Calculated properties

Calculations on TaIr4Al3 in P4/mmm (start: r²SCAN) with G0W0 from r²SCAN yield a hot-electron lifetime at 2 eV (G0W0) of 5.7 fs, an inelastic mean free path (IMFP) of 2 eV electrons from G₀W₀ of 2.5 nm, a quasihole lifetime at 2 eV from one-shot GW of 9.5 fs, a G0W0 hole inelastic mean free path at 2 eV of 4.5 nm and an inelastic mean free path (IMFP) of 5 eV electrons from G₀W₀ of 1.9 nm.
Calculations on InTaS2 in P-6m2 with DFT-r2SCAN yield a compression modulus of 58 GPa.